DFT results

Task: estimate the SCAN+rVV10 result for the ZnIn<sub>4</sub>P<sub>4</sub>S (11-20) surface (R3m) (4.1 Å film).
Answer: ionization energy 5.64 eV

Task: estimate the r2SCAN+D3(BJ) result for Al substituting for Zr in ZrTiSe4 (P2/m) (1 in 4).
Answer: lattice constant a 6.006 Å, lattice constant b 3.646 Å, lattice constant c 6.331 Å, mean distance from the doped site to its 6 nearest neighbours 2.559 Å and change in volume per atom -2.502 %

Task: estimate the AM05 result for ZnCdGePbAs<sub>4</sub> (C2).
Answer: density of states within about 0.4 eV of the Fermi level 0.190 states/eV per atom

Task: estimate the DFT-r2SCAN result for a neutral vacancy on the Al sublattice in Sc<sub>5</sub>Ag<sub>4</sub>Al (P4/mmm) (40-atom cell).
Answer: mean outward shift of the defect site's first shell of neighbours -0.095 Å and largest shift of a host atom 0.147 Å

Q: What does DFT-HSE06 give for the YSc<sub>2</sub>Pd<sub>3</sub> (101) surface (P4/mmm) (9.4 Å film)?
A: The density of states within about 0.2 eV of the Fermi level is 0.459 states/eV per atom.

Q: What does DFT-HSE06 give for Ca<sub>6</sub>VS<sub>7</sub>O (I4mm)?
A: The magnetic moment is 0.07 μB per atom.

Task: estimate the DFT (LDA) result for a substitutional Hg impurity at the Zn site (14-fold site) in Cu<sub>4</sub>Zn<sub>8</sub>Sn (C2/m) (1 in 16).
Answer: density of states within about 0.4 eV of the Fermi level 0.287 states/eV per atom

Task: estimate the DFT-PBEsol result for a neutral Rh vacancy (site 2 of 5) in CrFeRh14 (P4/mmm) (32-atom cell, from the pure elements).
Answer: formation energy 1.66 eV

Task: estimate the AM05 result for Pd<sub>7</sub>Ag (Fm-3m).
Answer: density of states within about 0.4 eV of the Fermi level 1.413 states/eV per atom

Task: estimate the r2SCAN+SOC result for a substitutional Cd impurity at the Au site in TiAu<sub>4</sub> (C2/m) (1 in 24) (remark: doubtful: the average over energy may be far from the value at the Fermi level itself, and can even change the other way).
Answer: density of states within about 0.4 eV of the Fermi level 0.710 states/eV per atom

Q: What does DFT-r2SCAN give for a neutral vacancy on the Ag sublattice (site 5 of 5) in Ag<sub>5</sub>CuAl<sub>4</sub> (Pm) (40-atom cell, from the pure elements)?
A: The formation energy is 0.82 eV.

Q: What does SOGGA give for a substitutional Cs impurity at the Ba site in Ba<sub>2</sub>Mg<sub>3</sub>Ag (R-3m) (1 in 8)?
A: The density of states within about 0.4 eV of the Fermi level is 0.845 states/eV per atom.